Simulation summary

With transition-state theory on RPBE//r2SCAN+rVV10, we obtain for the reaction SiH4(g) + Cl* → SiH3* + HCl(g) (exchange with a surface group; the two bonds swap partners) at a surface Si atom that is rebonded to a step on chlorine-passivated silicon (001) 2×1 surface having SB steps with rebonded edge atoms (4.73 nm² surface cell) (remark: not checked against measurements) a decadic logarithm of the rate per available site in 1/s, from the gas phase over the barrier, at 1 Torr and 400 °C of -14.9, a decadic logarithm of the rate per available site in 1/s, from the gas phase over the barrier, at 1 Torr and 600 °C of -10.6, a decadic logarithm of the rate per available site in 1/s, from the gas phase over the barrier, at 1 Torr and 800 °C of -7.9 and a decadic logarithm of the rate per available site in 1/s, from the gas phase over the barrier, at 1 Torr and 1000 °C of -6.0.
With transition-state theory on r2SCAN+rVV10, we obtain for the etch step (*CH2)2(*O)SiF + CH3F(g) → (*CH2)(*O)SiF2 + *CH2(CH3) (CH3F breaking the Si-C back bond; CH2 in place of two of the site's O neighbours) on hydroxylated low-cristobalite SiO2(101) with 4.9 non-geminal silanols per nm² (1.63 nm² surface cell) (remark: this method missed its lab check on barriers) a log10 of the rate in s⁻¹ at which a free site reacts over the barrier with the gas at 1 Torr, 25 °C of -48.5, a log10 of the rate in s⁻¹ at which a free site reacts over the barrier with the gas at 1 Torr, 250 °C of -26.9, a log10 of the rate in s⁻¹ at which a free site reacts over the barrier with the gas at 1 Torr, 600 °C of -15.2, a common logarithm of the elementary-step rate constant in s⁻¹ at 25 °C, referenced to the adsorbed state of -45.2, a common logarithm of the elementary-step rate constant in s⁻¹ at 250 °C, referenced to the adsorbed state of -20.9 and a common logarithm of the elementary-step rate constant in s⁻¹ at 600 °C, referenced to the adsorbed state of -7.9.